Computed values

Task: estimate the DFT (r2SCAN) result for a (021)-oriented Cu₄Se₅S surface in Pmmn.
Answer: surface formation energy 0.31 J/m^2

Task: estimate the DFT (r2SCAN) result for the Heᵢ defect in Sc₆N₅ in C2/m.
Answer: change in total magnetic moment of the cell on adding one He atom 0.00 Bohr magnetons

Q: What does DFT (r2SCAN) give for Y₆InSi₂ in Immm?
A: The K0 is 62 GPa.

Q: What does DFT (r2SCAN) give for a (100)-oriented bcc barium metal surface?
A: The WF is 2.30 eV.
Experiment gives Ba (Im-3m) a work function of 2.49 eV (polycrystal, averaged literature data).